Computed values

compound; space group; functional; result
orthorhombic Sr2Ge; Pnma; r2SCAN meta-GGA; net moment 0.00 μB/atom
Ca3YO4; I4/mmm; DFT (PBEsol); "density 4.23 g/cm³; energy above competing phases 35 meV/atom; states at Fermi level 0.18 per eV per atom"
BaCaHg4; P6/mmm; r2SCAN meta-GGA; bulk modulus 39 GPa
Sc5O7; C2/m; r2SCAN meta-GGA; energy of formation -3.69 eV/atom